DFT results

According to LAK on r²SCAN geometries, an O atom (bonded to 3 In; to 4 In without the defect; 1.82 Å from the defect) at interstitial H (charge -1; as a hydroxyl; nearest metals In at 2.6 Å, In at 2.7 Å, In at 2.8 Å, In at 2.9 Å and In at 3.0 Å) in non-crystalline In2O3 (remark: such values missed their lab check; a learned potential made the glass; metals trap two of the electrons, and in HSE06 such forms are almost never as stable as charge +1; includes a lasting rearrangement of the glass) has a quadrupole coupling C_Q of ¹⁷O of -2.24 MHz.